{"compound": "Co diffusion along the Σ7 (21-30)[0001] symmetric tilt grain boundary in hcp Ru", "method": "RPBE", "remark": "the same calculation in r2SCAN missed its lab check", "energy barrier for migration along [0001] of the pair formed by Co on a Ru site and a Ru vacancy [eV]": 1.75, "energy barrier for migration along [4-510] of the pair formed by Co on a Ru site and a Ru vacancy [eV]": 2.61}
{"compound": "AlH(CH3)2 adsorbed on Al/Ir-terminated IrAl(110) precovered with 9.8 F per nm²", "system": "1.02 nm² cell", "method": "RPBE//rev-vdW-DF2", "remark": "the same calculation in rev-vdW-DF2 missed its lab check on clean surfaces; the surface itself rearranges; the layer rearranges into a higher form than its reference, and a lower one may exist; an adsorbed state may be short-lived; it may split as it lands; the layer has a lower arrangement that the search missed; the search may have missed a lower arrangement of the layer; may include a further rebuilding of the surface", "surface binding energy of the adsorbate, Eb (negative if bound) [eV]": -3.05}